First-principles data

crystal	symmetry	system	method	remark	result
(11-20)-oriented AlB2 surface	P6/mmm	10.5 Å thick film	DFT (PBE)	doubtful: it includes the strain energy of another functional's geometry	surface energy γ 2.24 J m⁻²
AlInS3	R3c	P_S defect, 1 of 18 replaced	DFT (PBE)	-	cell length a 6.375 Å; lattice parameter c 17.10 Å; ⟨dNN⟩ (dopant site, 4-fold coordination) 2.573 Å; volumetric strain based on volume per atom 0.477 %
ordered AlSe0.5S0.5	R3m	-	PBE+D3(BJ)	-	cell length a 3.638 Å; lattice parameter c 23.95 Å; mass density 2.993 g/cc; average nearest-neighbor distance 2.384 Å; avg. interlayer spacing 7.984 Å
ordered W0.5Mo0.5S2	Cm	atomically thin sheet, 1-layer	DFT-LDA	-	formation energy per atom -1.10 eV atom⁻¹
ordered CdTe0.75Se0.25	P-43m	-	DFT (PBE)	-	formation energy per atom -0.50 eV atom⁻¹
BiSb3Se2Te4	Cm	atomically thin sheet, 1-layer	PBE0@PBE	-	E_vac − E_VBM 5.45 eV
Cl6MnSn	R3	atomically thin sheet, 2-layer stack	rev-vdW-DF2	-	cleavage energy Ecl 0.19 J m⁻²
ordered Hf1.5Zr1.5N2O3	Cm	V_Zr^{0} defect (site 3 of 3), 32 atoms per supercell	DFT-LDA	-	total spin moment per cell 4 μB; max. atomic spin moment ms 1.085 μB